Simulation summary

* rutile titanium dioxide (P42/mnm, tetragonal), B(O): HSE06 (remark: an unsure finite-size correction; the host's gap is unsure) transition level ε(+5/+4) measured from the VBM 3.32 eV, transition level ε(+5/+4) measured down from the CBM 0.08 eV
* interstitial Sn atom in a-SiOₓ (x = 1.5), energetically preferred site of each cell, arithmetic mean over cells: PBEsol on r2SCAN geometries (remark: not checked against measurements; the glass is a bond-switching model; charge or spin leaves the guest in some cells) transition level ε(+1/0) measured from the VBM 1.11 eV
* hafnon (hafnium silicate), V(Hf), net magnetization 0 μB (q = 0), 1 μB (q = -1): HISS (remark: one charge is never the lowest (negative U); this method missed its lab check) acceptor ionization energy (0/−1) 2.50 eV, transition level ε(0/−1) measured down from the CBM 5.71 eV
* InGaZnO4 (P2/m), W on In's site next to interstitial H, with its cations ordered, on the In site with 6 O neighbours at a mean 2.19 Å, net spin 1 μB at charge +3 and 2 μB at charge +2: DD-r2SCAN (remark: the pair isn't bound at some charges) transition level ε(+3/+2) measured from the VBM 2.83 eV, transition level ε(+3/+2) measured down from the CBM 1.25 eV
* an extra Zn atom in amorphous SiO2 of ordinary density, built by bond switching, mean over cells' lowest sites: r2SCAN (remark: not checked against measurements; the glass is a bond-switching model) transition level ε(+2/+1) measured from the VBM 2.40 eV, transition level ε(+1/0) measured from the VBM 2.47 eV
* silicon, I(Si): HSE06 transition level ε(+2/+1) measured from the VBM 0.41 eV, transition level ε(+2/+1) measured down from the CBM 0.74 eV, transition level ε(+1/0) measured from the VBM 0.99 eV, donor ionization energy (+1/0) 0.15 eV
* zinc oxide, (V(O)–V(O)) defect complex, net magnetization 1 μB (q = +3), 0 μB (q = +2): HISS (remark: one charge is never the lowest (negative U); the pair isn't bound at some charges; this method missed its lab check) transition level ε(+3/+2) measured from the VBM 1.05 eV, transition level ε(+3/+2) measured down from the CBM 2.41 eV
* an adatom of F on free-standing monolayer SnO: HSE06 (remark: such values missed their lab check) transition level ε(+1/−1) measured from the VBM 1.56 eV, transition level ε(+1/−1) measured down from the CBM 2.43 eV, (+1/-1) charge transition level relative to the vacuum level -4.54 eV